Calculated properties

r²SCAN gives monoclinic Sr<sub>4</sub>RhPd (C2/c) a bare plasma frequency ω$_{pl}$ of 2.38 eV, a root-mean-square Fermi velocity of 3.71 ×10⁵ m/s, a figure of merit ρ$_{0λ}$ of 34.1 ×10⁻¹⁶ Ω m², a minimum plasma energy ħω_p of 1.84 eV, a max. plasma freq. of 3.13 eV and a ρ$_{0λ}$ along the best axis of 21.6 ×10⁻¹⁶ Ω m².
r²SCAN predicts that Ni$_{3}$ZnZr$_{3}$ (Cmcm) has a bare plasma frequency ω$_{pl}$ of 3.09 eV, a root-mean-square Fermi velocity of 2.56 ×10⁵ m/s, a figure of merit ρ$_{0λ}$ of 14.6 ×10⁻¹⁶ Ω m², a minimum plasma energy ħω_p of 2.11 eV, a max. plasma freq. of 4.38 eV and a ρ$_{0λ}$ along the best axis of 8.09 ×10⁻¹⁶ Ω m².
r²SCAN gives AlCo$_{2}$ (Cmmm) a bare plasma frequency ω$_{pl}$ of 5.30 eV, a root-mean-square Fermi velocity of 6.27 ×10⁵ m/s, a figure of merit ρ$_{0λ}$ of 12.3 ×10⁻¹⁶ Ω m², a minimum plasma energy ħω_p of 4.91 eV, a max. plasma freq. of 5.58 eV and a ρ$_{0λ}$ along the best axis of 10.6 ×10⁻¹⁶ Ω m².
r2SCAN+rVV10 predicts that PtIrTe3 (R-3m) has a bare plasma frequency ω$_{pl}$ of 4.46 eV, a root-mean-square Fermi velocity of 5.95 ×10⁵ m/s, a figure of merit ρ$_{0λ}$ of 15.7 ×10⁻¹⁶ Ω m², a minimum plasma energy ħω_p of 3.01 eV, a max. plasma freq. of 5.04 eV and a ρ$_{0λ}$ along the best axis of 12.4 ×10⁻¹⁶ Ω m².
r²SCAN gives Nd$_{2}$Re$_{3}$Si$_{5}$ (P4/mnc) a bare plasma frequency ω$_{pl}$ of 1.74 eV, a root-mean-square Fermi velocity of 2.43 ×10⁵ m/s, a figure of merit ρ$_{0λ}$ of 41.4 ×10⁻¹⁶ Ω m², a minimum plasma energy ħω_p of 1.11 eV, a max. plasma freq. of 2.58 eV and a ρ$_{0λ}$ along the best axis of 19.5 ×10⁻¹⁶ Ω m².
r²SCAN gives Ga$_{10}$PdSr$_{2}$ (I4/mmm) a bare plasma frequency ω$_{pl}$ of 4.73 eV, a root-mean-square Fermi velocity of 7.72 ×10⁵ m/s, a figure of merit ρ$_{0λ}$ of 18.0 ×10⁻¹⁶ Ω m², a minimum plasma energy ħω_p of 2.84 eV, a max. plasma freq. of 5.43 eV and a ρ$_{0λ}$ along the best axis of 14.0 ×10⁻¹⁶ Ω m².
r²SCAN predicts that ZrCu3Ga (P21/m) has a bare plasma frequency ω$_{pl}$ of 3.90 eV, a root-mean-square Fermi velocity of 4.15 ×10⁵ m/s, a figure of merit ρ$_{0λ}$ of 14.7 ×10⁻¹⁶ Ω m², a minimum plasma energy ħω_p of 2.83 eV, a max. plasma freq. of 4.99 eV and a ρ$_{0λ}$ along the best axis of 9.27 ×10⁻¹⁶ Ω m².
r²SCAN predicts that Au$_{3}$Cu (Pm$\bar{3}$m) has a bare plasma frequency ω$_{pl}$ of 7.57 eV, a root-mean-square Fermi velocity of 11.2 ×10⁵ m/s and a figure of merit ρ$_{0λ}$ of 10.2 ×10⁻¹⁶ Ω m².
r²SCAN gives Sr6Pd2N (P21/c) a bare plasma frequency ω$_{pl}$ of 1.81 eV, a root-mean-square Fermi velocity of 2.94 ×10⁵ m/s, a figure of merit ρ$_{0λ}$ of 47.6 ×10⁻¹⁶ Ω m², a minimum plasma energy ħω_p of 1.63 eV, a max. plasma freq. of 2.11 eV and a ρ$_{0λ}$ along the best axis of 37.9 ×10⁻¹⁶ Ω m².
r²SCAN predicts that CuPZr (P4/nmm) has a bare plasma frequency ω$_{pl}$ of 3.14 eV, a root-mean-square Fermi velocity of 5.37 ×10⁵ m/s, a figure of merit ρ$_{0λ}$ of 28.4 ×10⁻¹⁶ Ω m², a minimum plasma energy ħω_p of 3.00 eV, a max. plasma freq. of 3.20 eV and a ρ$_{0λ}$ along the best axis of 27.4 ×10⁻¹⁶ Ω m².
r²SCAN predicts that Ti4Mn3Ga (Pmmm) has a bare plasma frequency ω$_{pl}$ of 3.75 eV, a root-mean-square Fermi velocity of 3.18 ×10⁵ m/s, a figure of merit ρ$_{0λ}$ of 12.1 ×10⁻¹⁶ Ω m², a minimum plasma energy ħω_p of 3.00 eV, a max. plasma freq. of 4.53 eV and a ρ$_{0λ}$ along the best axis of 8.23 ×10⁻¹⁶ Ω m².
r²SCAN gives Ta3Nb3Ir2 (R32) a bare plasma frequency ω$_{pl}$ of 3.85 eV, a root-mean-square Fermi velocity of 5.03 ×10⁵ m/s and a figure of merit ρ$_{0λ}$ of 17.3 ×10⁻¹⁶ Ω m².
r²SCAN predicts that Nb2V3W (R-3m) has a bare plasma frequency ω$_{pl}$ of 3.08 eV, a root-mean-square Fermi velocity of 3.74 ×10⁵ m/s, a figure of merit ρ$_{0λ}$ of 22.9 ×10⁻¹⁶ Ω m², a minimum plasma energy ħω_p of 2.77 eV, a max. plasma freq. of 3.63 eV and a ρ$_{0λ}$ along the best axis of 19.9 ×10⁻¹⁶ Ω m².
r²SCAN predicts that TbZn$_{12}$ (I4/mmm) has a bare plasma frequency ω$_{pl}$ of 5.90 eV, a root-mean-square Fermi velocity of 10.8 ×10⁵ m/s, a figure of merit ρ$_{0λ}$ of 15.9 ×10⁻¹⁶ Ω m², a minimum plasma energy ħω_p of 5.14 eV, a max. plasma freq. of 7.17 eV and a ρ$_{0λ}$ along the best axis of 11.2 ×10⁻¹⁶ Ω m².
r²SCAN predicts that AlCu$_{4}$Ga$_{3}$La$_{2}$ (P$\bar{4}$m2) has a bare plasma frequency ω$_{pl}$ of 4.73 eV, a root-mean-square Fermi velocity of 5.18 ×10⁵ m/s, a figure of merit ρ$_{0λ}$ of 12.4 ×10⁻¹⁶ Ω m², a minimum plasma energy ħω_p of 3.99 eV, a max. plasma freq. of 5.06 eV and a ρ$_{0λ}$ along the best axis of 10.7 ×10⁻¹⁶ Ω m².
r²SCAN gives FeGa$_{2}$Sc (Pnma) a bare plasma frequency ω$_{pl}$ of 3.28 eV, a root-mean-square Fermi velocity of 3.99 ×10⁵ m/s, a figure of merit ρ$_{0λ}$ of 19.4 ×10⁻¹⁶ Ω m², a minimum plasma energy ħω_p of 2.55 eV, a max. plasma freq. of 3.88 eV and a ρ$_{0λ}$ along the best axis of 13.9 ×10⁻¹⁶ Ω m².